Simulation summary

According to r2SCAN+rVV10, an individual Ir adatom at the Cu(111) B-step with triangular microfacets (remark: the adatom is metastable, as it's lower once it enters or rearranges the surface) has an E(step foot) − E(terrace) of -1.274 eV.
At the ωB97M-V//ωB97X-D3(BJ) level, gaseous AsHEt (name: ethylhydridoarsenic) shows a cation relaxation energy (E_relaxed − E_neutral geometry) of -0.54 eV and an energy of the relaxed anion relative to the anion at the neutral geometry of -0.08 eV.
At the ωB97M-V/C-PCM//B3LYP-D4 level, the aqueous cleavage of the Si-N bond of Si(NHSiH3)3-NH2 (a cluster model of silicon nitride) by H2O2 (keeping its O-O bond) (3 further explicit waters, etchant at 1 mol/L, associative path) (remark: this method missed its lab check; the change with temperature is unreliable; ωB97M-V's Si-N barriers are far below those from measured etch rates) shows a log₁₀(k_TST/s⁻¹) per bond (80 °C, [etchant] = 1 M) of 2.3.
According to RPBE on r2SCAN geometries, Ni on Ru's site at the I2 stacking fault on (0001) in Ru (P63/mmc) (remark: not checked against measurements) has a segregation energy at the site closest to the fault plane (negative = bound) of -0.206 eV.